DFT results

Interstitial Ag in 4H-SiC (space group P63mc) (net spin 1 μB at charge +2 and 0 μB at charge +1, in a metastable form at charge +1) was studied in HSE06, where its mass-weighted displacement ΔQ between the charge states (+2/+1) equals 0.71 amu^½ Å and its largest displacement of an atom between the charge states (+2/+1) equals 0.06 Å.
The model's 3 O atoms bonded to one Hf and one Si in the amorphous HfO2 in a stack of aluminum-doped HfO<sub>2</sub>/SiO<sub>2</sub> on (001) silicon was studied in PBEsol on HSE06 geometries (remark: atoms' shifts narrowly missed their lab check; one small model of the interface; includes this model's interface dipole), where its mean initial-state O 1s binding-energy shift (relative to the mean line inside the amorphous SiO2 on the channel's upper face) equals 0.07 eV, its lowest initial-state O 1s binding-energy shift (relative to the mean line inside the amorphous SiO2 on the channel's upper face) equals -0.25 eV and its highest initial-state O 1s binding-energy shift (relative to the mean line inside the amorphous SiO2 on the channel's upper face) equals 0.39 eV.
The reaction Hf(NMe2)4 → C8H23HfN4* + H* (by C-H scission; Hf(NMe2)4 = tetrakis(dimethylamido)hafnium) at a full inhibitor layer of hexafluoroacetylacetone (enol) (bound by Hhfac → C5HO2F6* + ½ H2; 2.7 per nm²) on bare (111) face of copper (supercell area 1.48 nm², p<sub>gas</sub> = 10 Pa) was studied in transition-state theory on optB88-vdW//r²SCAN+rVV10 (remark: not checked against measurements; assumes that the H is carried off; the inhibitors move aside, over an unknown barrier; with estimated vibrations), where its log10 of the net rate per site in s⁻¹, ignoring competing reactions (150 °C) equals -7.5, its log10 of the net rate per site in s⁻¹, ignoring competing reactions (250 °C) equals -7.1 and its log10 of the net rate per site in s⁻¹, ignoring competing reactions (350 °C) equals -6.8.
Zn at the Cu(111)/Ta<sub>2</sub>N(0001) coincidence interface (trigonal Ta<sub>2</sub>N, Ta-terminated) (most compressed Cu site substituted (one solute per 0.72 nm²), 13:9 commensurate cells, misorientation 13.9°, Ta<sub>2</sub>N strains -1.2% and -1.2%) was studied in r2SCAN (remark: not checked against measurements; an idealized interface, with no sites tried inside the Ta2N), where its segregation energy from a substitutional site in bulk Cu (negative if bound) equals 0.10 eV.
the ALD surface step HCOOH* + Br* → HCOO* + HBr* on Mo(110) with 5.3 nm⁻² of preadsorbed Br (supercell area of 1.12 nm²) was studied in RPBE//rev-vdW-DF2 (remark: not checked against measurements; the layer rearranges into a higher form than its reference, and a lower one may exist), where its reaction energy (each species adsorbed separately) equals 0.68 eV.
Within HSE06-D3(BJ)//r²SCAN+rVV10 with a ωB97M-V cluster correction, the reaction SiHCl3(g) → SiHCl2* + Cl* (dissociative adsorption) at the two atoms of one dimer (bare Si and bare Si) on otherwise H-covered Si(001)-2×1 (2.36 nm² cell) (remark: r2SCAN+rVV10 missed its lab check on barriers) is found to have an activation barrier (from the adsorbed state) of 0.20 eV, a transition-state energy (relative to the separated reactants) of -0.29 eV, a reverse barrier of 2.25 eV and an overall barrier (largest rise from any state to a later one) of 0.20 eV.
Within DD-r²SCAN, Cr on the Si site in low quartz (SiO<sub>2</sub>) (μ<sub>tot</sub>(q = -1) = 3 μB, μ<sub>tot</sub>(q = -2) = 4 μB, q = -2 in a metastable atomic configuration) is found to have a mass-weighted displacement ΔQ between the charge states (-1/-2) of 3.45 amu^½ Å and a largest displacement of an atom between the charge states (-1/-2) of 0.36 Å.
the gas-phase reaction AlCl2Br → AlCl2 + Br was studied in ωB97M-V//PBE0-D3(BJ) (remark: not checked against measurements), where its bond dissociation enthalpy at 298 K equals 410.2 kJ/mol, its Gibbs energy of reaction at 298 K and 1 bar equals 371 kJ/mol, its Gibbs energy of reaction at 500 K and 1 bar equals 344 kJ/mol and its Gibbs energy of reaction at 700 K and 1 bar equals 318 kJ/mol.
Within PBEsol, the band of the bend of GeH bonded to three Ge (2 modes per cell) at the reacting site after the step SiH3* → SiH* + H2(g) (at two bonded surface atoms (Ge-SiH3 and Ge-H)) on Ge(110) covered with hydrogen except at the reacting site (1.4 nm² surface cell) (remark: the product may have lower forms) is found to have a harmonic wavenumber (intensity-weighted mean) of 534 cm-1.
the reactant complex of the gas-phase abstraction Ir(EtCp)(chd) + CH3 → Ir(cyclo[C(CH2CH2)CHCHCHCH])(chd) + CH4 (doublet; chd: 1,3-cyclohexadiene) was studied in ωB97X-D3(BJ), where its C-H distance (bond that the reaction breaks) equals 1.10 Å, its C-H Mayer bond order (bond that the reaction breaks) equals 0.96, its C-H distance (bond that the reaction forms) equals 3.38 Å and its C-H Mayer bond order (bond that the reaction forms) equals 0.00.
the reaction WO2F* → WO2* + F* on W(110) was studied in harmonic transition-state theory on optB88-vdW//rev-vdW-DF2 (remark: the same calculation in rev-vdW-DF2 missed its lab check on barriers), where its log10 of the forward rate constant in s⁻¹ (200 °C) equals -0.1, its log10 of the forward rate constant in s⁻¹ (300 °C) equals 2.1, its log10 of the forward rate constant in s⁻¹ (400 °C) equals 3.6 and its log10 of the backward rate constant in s⁻¹ (300 °C, per site at unit coverages) equals 3.1.
Within ωB97M-V/SMD//B3LYP-D4 with no outer waters, [Ga(H<sub>2</sub>O)<sub>6</sub>]³⁺ + C<sub>2</sub>H<sub>2</sub>N<sub>3</sub>⁻ ⇌ [Ga(C<sub>2</sub>H<sub>3</sub>N<sub>3</sub>)(OH)(H<sub>2</sub>O)<sub>4</sub>]²⁺ + H<sub>2</sub>O in water (ligand, in any protonation state: 1,2,4-triazole) (remark: this method missed its lab check; the method's mean absolute error on like measurements is 8.1 log units) is found to have a log10 of the binding constant at 25 °C of 19.6 and a standard Gibbs energy of reaction at 25 °C of -111.9 kJ/mol.
The reaction Al(CH3COO)3* + 3 H* (on O) → Al vacancy holding 3 H + Al(CH3COO)3(g) at a top Al atom (originally bonded to 3 O) on bare amorphous Al2O3 (1.11 nm² cell) was studied in RPBE//r²SCAN+rVV10 (remark: not checked against measurements; one patch of a glass that a learned potential made), where its desorption energy of the etch product equals 1.88 eV.
The reaction O-H* + HfCl4 → O-HfCl3* + HCl at a full inhibitor layer of (dimethylamino)trimethylsilane (bound by SiMe3(NMe2) + H* → SiC3H9* + C2H7N; 2.7 per nm²) on amorphous MoO<sub>3</sub>, OH coverage 4.1 nm⁻² (native MoOx model) (surface cell area 1.46 nm²) was studied in HSE06-D3(BJ)//r²SCAN+rVV10 (remark: not checked against measurements; a surface atom is drawn up, over an unknown barrier; from a constrained structure, not a true saddle; one patch of a glass that a learned potential made; the products lie above the transition state), where its transition-state energy (relative to the separated reactants) equals -0.52 eV and its shift of the transition-state energy by the inhibitor (inhibited less uninhibited surface, each at its best site) equals -0.01 eV.
Within PBE0-D3(BJ)/SMD//B3LYP-D4, the reaction in which Br<sub>2</sub> in water oxidizes the indium–arsenic bond of the InAs model cluster InCl<sub>2</sub>(H<sub>2</sub>O)-AsH<sub>2</sub> (extra explicit H2O: 3, etchant: 1 mol/L, mechanism: one-step oxidation) (remark: this method missed its lab check; no saddle was found, so a constrained structure stands in for it; in ωB97M-V/SMD it lies below a neighboring minimum, so is no barrier from that side; includes the metal's uptake of water; the metal may hold too few waters) is found to have a Gibbs energy of the transition state relative to the separated reactants (In-Br forms, As-Br forms, In-As breaks and Br-Br breaks, 25 °C) of 8.8 kJ/mol.
Within r2SCAN, Sc-doped wurtzite AlN with Sc on 16.7% of cation sites ((0001) film, biaxial strain ε = -3%, one quasi-random cation arrangement in an Al<sub>40</sub>Sc<sub>8</sub>N<sub>48</sub> cell) (remark: not checked against measurements) is found to have a longitudinal sound speed along c at open circuit of 10.59 km/s.
Within PBE0-D3(BJ)//ωB97X-D3(BJ), the reactant complex of the gas-phase reaction HfCpCl3 + Si(OH)(NH2)3 → Hf(OSi(NH2)3)Cl3 + CpH (singlet; second reactant: a molecular model of a silanol on nitride; surface modeled: silicon nitride) (remark: not checked against measurements) is found to have an enthalpy at 298 K relative to the separated reactants of -97.4 kJ/mol.
an O vacancy holding one H in amorphous In-Sn-Zn oxide (In:Sn:Zn = 3:1:2) (mean over sites) was studied in r2SCAN (remark: a learned potential made the glass; not checked against measurements; leaves out levels buried in the valence band, so may be too shallow; some of its traps are shallow in r2SCAN, and may ionise in a larger cell), where its filled Kohn-Sham defect level relative to the conduction band minimum (charge -1) equals 0.06 eV.
Within r²SCAN+rVV10, one HCl molecule in organosilicate glass (SiCOH) with CH3/Si = 1/3 (Si<sub>30</sub>C<sub>10</sub>O<sub>55</sub>H<sub>30</sub> model) (at one cell's limiting aperture, a ring window of 13 Si and 13 O atoms, centered 1.07 Å from the closest atom of the undeformed glass, nearest contact H–O 1.76 Å) (remark: the glass is a bond-switching model; one of the path's saddles is unconfirmed, so the barrier may be too low; the top is approximate, as no saddle converged) is found to have a length of the hop over the barrier of 2.9 Å, a largest net move of an atom of the glass in the hop over the barrier of 1.9 Å, a barrier of that single hop from its shallower side (at coarser settings) of 0.01 eV and a barrier of that single hop from its deeper side (at coarser settings) of 0.54 eV.
the surface reaction CNH<sub>2</sub>* → CNH* + H* on the Al-terminated γ-TiAl(110) surface was studied in r²SCAN+rVV10//rev-vdW-DF2 (remark: not checked against measurements; the slab's lower magnetic state isn't used), where its reaction energy (each species adsorbed separately) equals -0.33 eV.
Within HSE06 (relaxed in HSE06), a peroxide-type STH defect (q = +2) in a-InGaZnO (In/Ga/Zn = 1/1/4) (at most a few Å from an O site at E<sub>VBM</sub>, starting coordination 4 × Zn (r = 1.90, 2.00, 2.04, 2.05 Å)) (remark: a learned potential made the glass; not checked against measurements, and a related check on crystals missed; one site in one model; includes a lasting rearrangement of the glass) is found to have an effective correlation energy U of -0.81 eV.
monoclinic (P21/c) ZrO2 with Gd on 3.12% of the cation sites, Sc on 3.12% of the cation sites and compensating vacancies on 1.56% of the O sites (stress-free, one quasi-random Zr30GdScO63 cell) was studied in r²SCAN+rVV10 (remark: not checked against measurements), where its Hill bulk modulus equals 169 GPa and its Hill shear modulus equals 90 GPa.
the gas-phase reaction Sb(CF<sub>3</sub>)Cl<sub>2</sub>⁻ → SbCl<sub>2</sub> + CF<sub>3</sub>⁻ was studied in ωB97M-V//ωB97X-D3(BJ) (remark: not checked against measurements), where its dissociation energy at 0 K equals 2.47 eV.
Within r2SCAN, an O atom (bonded to 2 In and 2 Ga; 3.82 Å from the defect) at an O vacancy holding one H (charge +1; as H on metal; the missing O was bonded to 1 In and 2 Ga; nearest metals Ga at 1.8 Å, Ga at 2.2 Å, In at 2.5 Å, Ga at 2.8 Å and In at 3.6 Å) in amorphous indium-gallium oxide (1:1 In:Ga) (remark: such values missed their lab check; a learned potential made the glass) is found to have a quadrupole coupling C_Q of ¹⁷O of 2.26 MHz and a field-gradient asymmetry η of 0.14.
Bis(cyclopentadienyl)dihydridomolybdenum adsorbed on hydroxylated m-ZrO<sub>2</sub>(-111) with 4.5 bridging OH/nm² (surface cell area 1.33 nm²) was studied in transition-state theory on rev-vdW-DF2//r²SCAN+rVV10 (remark: not checked against measurements; includes a rearrangement of the surface), where its Arrhenius activation energy of molecular desorption (250 °C) equals 0.74 eV, its log10 of the rate constant of molecular desorption in s⁻¹ (150 °C) equals 8.5, its log10 of the rate constant of molecular desorption in s⁻¹ (250 °C) equals 10.2, its log10 of the rate constant of molecular desorption in s⁻¹ (350 °C) equals 11.3 and its log10 of the rate constant of molecular desorption in s⁻¹ (450 °C) equals 12.1.
Within ωB97M-V//ωB97X-D3(BJ), gaseous IrOI (name: iodooxoiridium) (remark: not checked against measurements; a ground state's spin is unsure; spin-contaminated; probably a little low, as the bonds to iodine come out too short) is found to have a vertical electron affinity of 2.55 eV and an anion vertical detachment energy of 2.83 eV.
a ligand-exchange intermediate for Co(CH<sub>2</sub>CHCH<sub>2</sub>)(CO)<sub>3</sub>(g) + AlH<sub>3</sub>(g) → CoH(CO)<sub>3</sub>(g) + AlH<sub>2</sub>(CH<sub>2</sub>CHCH<sub>2</sub>)(g) (multiplicity 1, old and new bonds coexisting, off-pathway) was studied in PW6B95-D3(BJ)//ωB97X-D3(BJ) (ωB97X-V for some structures) (remark: not checked against measurements), where its enthalpy at 298 K relative to the separated reactants equals -57.1 kJ/mol.
Within RPBE, a single Mo adatom on Co(0001) with Pb in a quarter of its top layer (remark: not checked against measurements; the adatom is metastable, as it's lower once it enters or rearranges the surface; the added element's arrangement is assumed) is found to have a hopping diffusion barrier in the easiest direction of 1.010 eV and a barrier for exchange with a surface atom of 0.984 eV.
Within HSE06 ΔSCF, an O atom (bonded to 1 H at 0.99 Å, 1 Ga at 1.90 Å and 1 Zn at 1.99 Å; bonded to the added H; 2.2 Å into the amorphous InGaZnO4 from the interface) at a Ga vacancy with added 2 H (charge +1; 2.0 Å into the amorphous InGaZnO4 from the interface) in a stack of amorphous InGaZnO<sub>4</sub> capped with amorphous Al<sub>2</sub>O<sub>3</sub> (remark: atoms' shifts narrowly missed their lab check; one small model of the interface; includes a wider rearrangement of the stack; a lower structure may be missing) is found to have a core-level O 1s binding-energy shift (relative to the same atom without the defect) of 1.91 eV.
one arsenic atom incorporated on the silicon sublattice of Ti<sub>5</sub>Si<sub>3</sub> at 2.6 Å below the Si/Ti-terminated (0001) face was studied in rev-vdW-DF2 (remark: this method missed its lab check on pure metals), where its substitution energy (As taken from gaseous AsH3 minus 3/2 H2, Si returned to solid Si) equals -1.25 eV and its segregation energy (from the like site 5.1 Å deep, negative if this site is favored) equals 0.02 eV.
monoclinic (P21/c) Hf0.5Zr0.5O2 with Ti on 6.25% of the cation sites (clamped to the polar phase's (001) plane at +3% biaxial strain, in its own lowest orientation, one quasi-random Hf15Zr15Ti2O64 cell) was studied in r²SCAN+rVV10, where its mean Born effective charge of Ti equals 5.10 e, its mean Born effective charge of Hf equals 5.19 e, its mean Born effective charge of Zr equals 5.27 e and its mean Born effective charge of O equals -2.61 e.
The reaction Ru(tmm)(CO)3 → Ru(tmm)(CO)2* + CO* (Ru(tmm)(CO)3 = tricarbonyl(trimethylenemethane)ruthenium) at a full inhibitor layer of pivalic acid (bound by tBuCOOH → C5H9O2* + ½ H2; 3.9 per nm²), less one molecule per cell, on bare TiN(100) (1.78 nm² cell, gas at 10 Pa) was studied in transition-state theory on r²SCAN+rVV10 (remark: not checked against measurements; from a constrained structure, not a true saddle; the product can fall back, so it assumes a further step that takes 1 s; with estimated vibrations), where its log10 of the net rate per site in s⁻¹, ignoring competing reactions (150 °C) equals -33.7, its log10 of the net rate per site in s⁻¹, ignoring competing reactions (250 °C) equals -29.9 and its log10 of the net rate per site in s⁻¹, ignoring competing reactions (350 °C) equals -27.2.